{"formula": "surface reaction CH3CH2I(ads) → CH3CHI(ads) + H(ads) on Mo(110) precovered with 2.3 ethylcyclopentadienyl groups per nm²", "case": "cell cross-section 1.75 nm^2", "xc": "harmonic transition-state theory on RPBE//rev-vdW-DF2", "remark": "any barrier to entering the layer is left out; may be too fast, as any rise to the separated fragments isn't counted; a reactant or product has no intact minimum; further bonds break past the saddle", "log10 of the reactive uptake coefficient at 300 °C, excluding site blocking by the layer": -21.9}
{"formula": "Ru(dmpd)2* → Ru(CH3C(CH)CHC(CH2)CH3)(dmpd)* + H* on Ru(10-15) + 5.9 CO/nm²", "case": "1.69 nm² cell, dmpd: 2,4-dimethylpentadienyl", "xc": "harmonic transition-state theory on rev-vdW-DF2", "remark": "this method missed its lab check on clean surfaces' barriers; any barrier to entering the layer is left out; may be too fast, as any rise to the separated fragments isn't counted", "log10 of the reactive uptake coefficient at 300 °C, excluding site blocking by the layer": 0.0}